Simulation summary

Ba2ZnO3 [Cmcm] | DFT-r2SCAN | net spin moment: 0.0 μB per atom
Cs2Si2Se5 [C2/c] | r2SCAN+rVV10 | density: 4.01 g cm⁻³ | energy above the convex hull of competing phases: 58 meV/atom | cohesive energy: 3.69 eV/atom